Computed values

glassy Nb2O5, one Ne atom, energetically preferred site in one glass model, centered 2.77 Å from the nearest atom of the unperturbed network, closest approach Ne–O at 2.82 Å by r2SCAN on r2SCAN+rVV10 geometries (remark: not checked against measurements; a learned potential made the glass) => solution energy (from the free gas, negative if bound) -0.03 eV
added Mg atom in a-SiBCN (8% H), charge state 0, averaged over the lowest-energy site in each cell by r²SCAN (remark: not checked against measurements; the glass is a bond-switching model; the guest binds to a flaw of the glass in some cells) => solution energy (against bulk Mg) -3.15 eV, solution energy (against a free Mg atom) -4.86 eV
Al3Sc (scandium trialuminide) in Pm-3m, no. 221, substitutional Cu on the Al site (CuAl) by RPBE on r2SCAN geometries (remark: not checked against measurements) => solution energy (against bulk Cu and bulk Al) -0.01 eV
Ti2N (dititanium nitride) in P4_2/mnm, no. 136, bound F–vacancy pair, with the vacancy on the Ti site,, F uptake from HF with H2 evolution, at a site bordered by 5 Ti and 2 N, counting the cost of creating the vacancy by moving one Ti to its elemental phase by PBEsol on rescaled r2SCAN geometries (remark: not checked against measurements) => solution energy (without zero-point energy) 3.00 eV, solution energy (with zero-point energy from r2SCAN) 2.94 eV